Calculated properties

PdC10N2H8Br2Cl2 (space group P-1) | HSE06 | calculated band gap: 4.13 eV
rhombohedral barium iridium trioxide (space group R3̄m, No. 166) | r2SCAN | plasma frequency: 0.94 eV | rms Fermi velocity: 1.01 ×10⁵ m/s | resistivity times mean free path: 64.8 ×10⁻¹⁶ Ω m² | lowest plasma frequency: 0.40 eV | highest plasma frequency: 1.12 eV | resistivity times mean free path along best axis: 45.9 ×10⁻¹⁶ Ω m²